Computed values

formula	system	functional	remark	result
gas-phase reaction AlMe2(NHiPr) → AlMe2 + NHiPr	-	a collision-limit estimate on PBE0-D3(BJ)	not checked against measurements	upper bound on log10(k∞/s⁻¹) at 200 °C -25.4; upper bound on log10(k∞/s⁻¹) at 300 °C -17.5; upper bound on log10(k∞/s⁻¹) at 400 °C -11.9
gas-phase reaction [GaCl2(OMe)]2 → 2 GaCl2(OMe)	-	a collision-limit estimate on r2SCAN-D4//PBE0-D3(BJ)	not checked against measurements	upper bound on log10(k∞/s⁻¹) at 200 °C -3.9; upper bound on log10(k∞/s⁻¹) at 300 °C 0.3; upper bound on log10(k∞/s⁻¹) at 400 °C 3.3
gas-phase reaction Si(iBu)(OMe)3 → Si(OMe)3 + iBu	-	a collision-limit estimate on ωB97M(2)//PBE0-D3(BJ)	not checked against measurements	upper bound on log10(k∞/s⁻¹) at 200 °C -23.3; upper bound on log10(k∞/s⁻¹) at 300 °C -15.6; upper bound on log10(k∞/s⁻¹) at 400 °C -10.2
gas-phase reaction SiHCl3 → SiCl3 + H	-	a collision-limit estimate on CCSD(T)//PBE0-D3(BJ)	not checked against measurements	upper bound on log10(k∞/s⁻¹) at 200 °C -25.9; upper bound on log10(k∞/s⁻¹) at 300 °C -18.4; upper bound on log10(k∞/s⁻¹) at 400 °C -13.2
gas-phase reaction [In(OEt)]2 → 2 In(OEt)	-	a collision-limit estimate on PBE0-D3(BJ)	not checked against measurements	upper bound on log10(k∞/s⁻¹) at 200 °C 2.5; upper bound on log10(k∞/s⁻¹) at 300 °C 5.3; upper bound on log10(k∞/s⁻¹) at 400 °C 7.3
the gas-phase reaction ZrCl → Zr + Cl	-	a collision-limit estimate on CCSD(T)//PBE0-D3(BJ)	not checked against measurements; spin-orbit coupling is treated only roughly; a ground state's spin is unsure	upper bound on log10(k∞/s⁻¹) at 200 °C -33.2; upper bound on log10(k∞/s⁻¹) at 300 °C -24.8; upper bound on log10(k∞/s⁻¹) at 400 °C -19.0
gas-phase reaction [BCl2(NH2)]2 → 2 BCl2(NH2)	-	a collision-limit estimate on ωB97M-V//PBE0-D3(BJ)	not checked against measurements	upper bound on log10(k∞/s⁻¹) at 200 °C 12.9
gas-phase reaction SbCl2(OH) → SbCl2 + OH	-	a collision-limit estimate on CCSD(T)//PBE0-D3(BJ)	not checked against measurements	upper bound on log10(k∞/s⁻¹) at 200 °C -21.2; upper bound on log10(k∞/s⁻¹) at 300 °C -14.4; upper bound on log10(k∞/s⁻¹) at 400 °C -9.7
gas-phase reaction In(dmp)3 → In(dmp)2 + dmp	dmp: 3-dimethylaminopropyl	a collision-limit estimate on PBE0-D3(BJ)	not checked against measurements	upper bound on log10(k∞/s⁻¹) at 200 °C -6.1; upper bound on log10(k∞/s⁻¹) at 300 °C -1.2; upper bound on log10(k∞/s⁻¹) at 400 °C 2.3
gas-phase reaction Hf(NiPr2)4 → Hf(NiPr2)3 + NiPr2	-	a collision-limit estimate on r2SCAN-D4//PBE0-D3(BJ)	not checked against measurements; the functionals disagree widely	upper bound on log10(k∞/s⁻¹) at 200 °C -13.4; upper bound on log10(k∞/s⁻¹) at 300 °C -7.3; upper bound on log10(k∞/s⁻¹) at 400 °C -3.0
the gas-phase reaction InF3(C2H4) → InF3 + C2H4	-	a collision-limit estimate on PBE0-D3(BJ)	not checked against measurements	upper bound on log10(k∞/s⁻¹) at 200 °C 8.0; upper bound on log10(k∞/s⁻¹) at 300 °C 9.4; upper bound on log10(k∞/s⁻¹) at 400 °C 10.3
gas-phase reaction GaBr3(NH2Me) → GaBr3 + MeNH2	-	a collision-limit estimate on r2SCAN-D4//PBE0-D3(BJ)	not checked against measurements	upper bound on log10(k∞/s⁻¹) at 200 °C 2.8; upper bound on log10(k∞/s⁻¹) at 300 °C 5.5; upper bound on log10(k∞/s⁻¹) at 400 °C 7.4
gas-phase reaction Te(NMe2)2 → Te(NMe2) + NMe2	-	a collision-limit estimate on ωB97M-V//PBE0-D3(BJ)	not checked against measurements	upper bound on log10(k∞/s⁻¹) at 200 °C 1.0; upper bound on log10(k∞/s⁻¹) at 300 °C 4.3; upper bound on log10(k∞/s⁻¹) at 400 °C 6.5
gas-phase reaction [La(iBu)3]2 → 2 La(iBu)3	-	a collision-limit estimate on ωB97M-V//PBE0-D3(BJ)	not checked against measurements	upper bound on log10(k∞/s⁻¹) at 200 °C 0.0; upper bound on log10(k∞/s⁻¹) at 300 °C 3.4; upper bound on log10(k∞/s⁻¹) at 400 °C 5.8
gas-phase reaction SiCp(NMe2)3 → Si(NMe2)3 + Cp	-	a collision-limit estimate on ωB97M(2)//PBE0-D3(BJ)	not checked against measurements	upper bound on log10(k∞/s⁻¹) at 200 °C -14.7; upper bound on log10(k∞/s⁻¹) at 300 °C -8.5; upper bound on log10(k∞/s⁻¹) at 400 °C -4.1
gas-phase reaction PF3 → PF2 + F	-	a collision-limit estimate on r2SCAN-D4//PBE0-D3(BJ)	not checked against measurements	upper bound on log10(k∞/s⁻¹) at 200 °C -41.5; upper bound on log10(k∞/s⁻¹) at 300 °C -31.2; upper bound on log10(k∞/s⁻¹) at 400 °C -23.9
gas-phase reaction Fe(C2Me2)(CO)4 → Fe(C2Me2)(CO)3 + CO	C2Me2: 2-butyne	a collision-limit estimate on ωB97M-V//PBE0-D3(BJ)	not checked against measurements; at the collision or kT/h limit	upper bound on log10(k∞/s⁻¹) at 400 °C 13.1
gas-phase reaction VF4 → VF3 + F	-	a collision-limit estimate on ωB97M(2)//PBE0-D3(BJ)	not checked against measurements	upper bound on log10(k∞/s⁻¹) at 200 °C -32.9; upper bound on log10(k∞/s⁻¹) at 300 °C -24.1; upper bound on log10(k∞/s⁻¹) at 400 °C -18.0
the gas-phase reaction ZrMe2 → ZrMe + Me	-	a collision-limit estimate on ωB97M-V//PBE0-D3(BJ)	not checked against measurements; spin-contaminated; a ground state's spin is unsure	upper bound on log10(k∞/s⁻¹) at 200 °C -15.0; upper bound on log10(k∞/s⁻¹) at 300 °C -9.4; upper bound on log10(k∞/s⁻¹) at 400 °C -5.5
gas-phase reaction B(allyl)Cl2 → BCl2 + allyl	-	a collision-limit estimate on CCSD(T)//PBE0-D3(BJ)	not checked against measurements; the program warned about an electronic state	upper bound on log10(k∞/s⁻¹) at 200 °C -22.4; upper bound on log10(k∞/s⁻¹) at 300 °C -15.2; upper bound on log10(k∞/s⁻¹) at 400 °C -10.2
the gas-phase reaction Co(acac)3 → Co(acac)2 + acac	acac: acetylacetonato	a collision-limit estimate on r2SCAN-D4//PBE0-D3(BJ)	not checked against measurements; the functionals disagree widely	upper bound on log10(k∞/s⁻¹) at 200 °C -4.1; upper bound on log10(k∞/s⁻¹) at 300 °C 0.7; upper bound on log10(k∞/s⁻¹) at 400 °C 4.1
gas-phase reaction TiCl2(OH)2 → TiCl2(OH) + OH	-	a collision-limit estimate on CCSD(T)//PBE0-D3(BJ)	not checked against measurements	upper bound on log10(k∞/s⁻¹) at 200 °C -29.5; upper bound on log10(k∞/s⁻¹) at 300 °C -21.3; upper bound on log10(k∞/s⁻¹) at 400 °C -15.5
gas-phase reaction SiH3(SiMe3) → SiH3 + SiMe3	-	a collision-limit estimate on ωB97M(2)//PBE0-D3(BJ)	not checked against measurements	upper bound on log10(k∞/s⁻¹) at 200 °C -17.9; upper bound on log10(k∞/s⁻¹) at 300 °C -11.6; upper bound on log10(k∞/s⁻¹) at 400 °C -7.2
gas-phase reaction ZnMeI → ZnMe + I	-	a collision-limit estimate on r2SCAN-D4//PBE0-D3(BJ)	not checked against measurements	upper bound on log10(k∞/s⁻¹) at 200 °C -20.1; upper bound on log10(k∞/s⁻¹) at 300 °C -13.8; upper bound on log10(k∞/s⁻¹) at 400 °C -9.3